{"formula": "cubic RbK2Bi", "sg": "Fm-3m", "xc": "r2SCAN+rVV10", "net magnetic moment μ [μB/atom]": 0.0}
{"formula": "ZnO", "xc": "r2SCAN", "net magnetic moment μ [μB/atom]": 0.0, "lab value": "ZnO (P63mc): saturation moment per atom 0.0045 μB (298 K, defect-induced magnetism, 480 nm thick film, maximum versus thickness; bulk is diamagnetic, SQUID magnetometry)"}
{"formula": "zinc-blende ZnS", "sg": "F-43m", "xc": "r2SCAN", "net magnetic moment μ [μB/atom]": 0.0}
{"formula": "zinc-blende AlN", "xc": "r2SCAN", "net magnetic moment μ [μB/atom]": 0.0}